Simulation summary

r²SCAN run on Nd2SnS4 (I-42d, No. 122), (100) surface plane finished: surface energy = 0.44 J/m²
r²SCAN run on CsRb2Ta3O6(BO3)2 (Amm2, No. 38), (100) surface plane finished: surface energy = 0.86 J/m²
r²SCAN run on Ta6MnFe17Ga8 (I4mm, No. 107) finished: formation energy = -0.12 eV per atom
r2SCAN+rVV10 run on BaBi2O4 (C2/m, No. 12) finished: shear modulus = 19 GPa, Young's modulus = 46 GPa